With MACE-MPA-0 (machine-learned potential), we obtain for In substituting for Sn in Cs4Au7Sn2 (R-3m) (1 in 4) a substitution energy E_sub of 0.28 eV.
Calculations on C at the N position (next to 4 In and 2 Y) in cubic YIn3N4 (Pm-3m, cubic) (on 1 of 16 sublattice sites) with r²SCAN (remark: doubtful: it includes the strain energy of another functional's geometry) yield a substitution energy E_sub of 3.42 eV.
With rev-vdW-DF2, we obtain for Br substituting for Te (site 1 of 4) in WMo3S4Te4 (P3m1) (1 in 12) a substitution energy E_sub of 0.40 eV.
Calculations on Br at the S position (site 2 of 2) in rhombohedral Pb4S3Se (R-3m, rhombohedral) (on 1 of 12 sublattice sites) with revPBE (remark: doubtful: it includes the strain energy of another functional's geometry) yield a substitution energy E_sub of 0.19 eV.
With GGA-PBEsol, we obtain for Sn at the Al position in monoclinic AlAsN2O (Cc, monoclinic) (on 1 of 6 sublattice sites) a substitution energy E_sub of 5.11 eV.
With GGA-PBE, we obtain for Al at the B position in hexagonal HfB2 (doped at 1 in 16, biaxially strained by +1.6% in the (0001) plane) (remark: doubtful: it includes the strain energy of another functional's geometry) a substitution energy E_sub of 3.72 eV.
With MACE-MPA-0+D3(BJ) (machine-learned potential), we obtain for C at the N position (site 3 of 6) in trigonal InGa4YN6 (P3m1, trigonal) (on 1 of 18 sublattice sites) a substitution energy E_sub of 2.11 eV.
Calculations on Bi at the Ge position in orthorhombic GeSi4 (Imma, orthorhombic) (on 1 of 6 sublattice sites) with GGA-PBE yield a substitution energy E_sub of 1.60 eV.
Calculations on Hg at the Al position (next to 8 Al, 1 Nb and 3 Ta) in monoclinic TaNbAl6 (C2/m, monoclinic) (on 1 of 18 sublattice sites) with MACE-MPA-0 (machine-learned potential) yield a substitution energy E_sub of 1.48 eV.
With GGA-PBEsol, we obtain for W substituting for Hf in HfTiSi4 (F222) (1 in 6) (remark: doubtful: it includes the strain energy of another functional's geometry) a substitution energy E_sub of 0.39 eV.
Calculations on Sb at the Co position in orthorhombic Li2CoCl4 (Cmmm, orthorhombic) (on 1 of 4 sublattice sites) with GGA-PBEsol (remark: doubtful: the cells may be in different spin or electronic states, so their differences needn't come from the stated change) yield a substitution energy E_sub of -0.45 eV.
Calculations on Si substituting for Ga in InGaSeTe (P-6m2) (under -0.5% of biaxial strain in the (0001) plane (on the ordered crystal's own axes), 1 in 8) with PBEsol+D3 (remark: doubtful: it includes the strain energy of another functional's geometry) yield a substitution energy E_sub of 1.47 eV.
With SevenNet-l3i5+D3(BJ) (machine-learned potential), we obtain for Ta substituting for Sn in SnGeSSe3 (P3m1) (under -1.6% of biaxial strain in the (0001) plane, 1 in 4) a substitution energy E_sub of -1.82 eV.
With DFT-LDA, we obtain for N substituting for S in rock-salt SrS (Fm-3m) (1 in 27) (remark: doubtful: it includes the strain energy of another functional's geometry) a substitution energy E_sub of 4.55 eV.
With MACE-MPA-0+D3(BJ) (machine-learned potential), we obtain for Se substituting for As in Al2PAs (R3m) (1 in 13) a substitution energy E_sub of -0.70 eV.
With GGA-PBEsol, we obtain for Al at the Ge position (next to 1 Ge and 3 Si) in triclinic GeSi2 (P1, triclinic) (on 1 of 8 sublattice sites) (remark: doubtful) a substitution energy E_sub of 0.71 eV.
Calculations on Ce at the Al position (4-fold site) in theta-Al2O3 (C2/m, monoclinic) (on 1 of 12 sublattice sites) with r²SCAN (remark: doubtful: it includes the strain energy of another functional's geometry) yield a substitution energy E_sub of 2.04 eV.
With r²SCAN, we obtain for Mn substituting for Ni in CoNiGeSi3 (R3m) (1 in 4) (remark: doubtful: it includes the strain energy of another functional's geometry) a substitution energy E_sub of 1.18 eV.
Calculations on C at the N position (site 3 of 4) in monoclinic GeSi2N4 (P2_1/m, monoclinic) (on 1 of 16 sublattice sites) with MACE-MPA-0 (machine-learned potential) yield a substitution energy E_sub of 2.67 eV.
Calculations on Zr at the Y position in rhombohedral YSc2In2N5 (R3m, rhombohedral) (on 1 of 4 sublattice sites) with GGA-PBE yield a substitution energy E_sub of 0.02 eV.
With PET-OMAD-S (machine-learned potential), we obtain for P at the Se position in milotaite (PdSbSe) (on 1 of 8 sublattice sites) a substitution energy E_sub of 0.29 eV.
Calculations on vanadium at the Mo position (next to 6 Se) in hexagonal MoSeTe (P-6m2, hexagonal) (on 1 of 8 sublattice sites) with rev-vdW-DF2 yield a substitution energy E_sub of -0.14 eV.
With DFT-LDA, we obtain for Ta at the Mo position in orthorhombic Nb2WMoS8 (Pmm2, orthorhombic) (on 1 of 4 sublattice sites) (remark: doubtful: it includes the strain energy of another functional's geometry) a substitution energy E_sub of -0.43 eV.
Calculations on P substituting for Se in Tl3VSe4 (I-43m) (1 in 16) with DFT-LDA (remark: doubtful: it includes the strain energy of another functional's geometry) yield a substitution energy E_sub of 2.16 eV.
Calculations on B substituting for C (site 1 of 2) in SiC (Cmc21) (under +2% of biaxial strain in the (11-20) plane, 1 in 16) with PBEsol+D3 (remark: doubtful: it includes the strain energy of another functional's geometry) yield a substitution energy E_sub of 1.86 eV.
Calculations on As at a substitutional site in Si (on 1 of 54 sublattice sites) with PET-MAD-S 1.6 (machine-learned potential) yield a substitution energy E_sub of 0.02 eV.
With GGA-PBEsol, we obtain for Sc substituting for In in delafossite CuInO2 (R-3m) (1 in 7) a substitution energy E_sub of -4.73 eV.
With GGA-PBE, we obtain for Hf substituting for Ta in LuTaO4 (P2/c) (1 in 4) (remark: doubtful) a substitution energy E_sub of 0.99 eV.
With optB88-vdW, we obtain for Mo at the Ti position in tetragonal Ti2Cu (I4/mmm, tetragonal) (on 1 of 18 sublattice sites) (remark: doubtful: it includes the strain energy of another functional's geometry) a substitution energy E_sub of 0.89 eV.
With r²SCAN, we obtain for P at the Sn position in trigonal SnGe5Si2 (P3m1, trigonal) (on 1 of 4 sublattice sites) a substitution energy E_sub of 0.14 eV.
Calculations on S at the N position in cubic Hf4CN3 (Pm-3m, cubic) (on 1 of 12 sublattice sites) with GGA-PBE yield a substitution energy E_sub of 2.62 eV.
Calculations on Ge at the In position in rhombohedral InScZnO4 (R3m, rhombohedral) (on 1 of 4 sublattice sites) with PET-OMat-S (machine-learned potential) yield a substitution energy E_sub of 1.36 eV.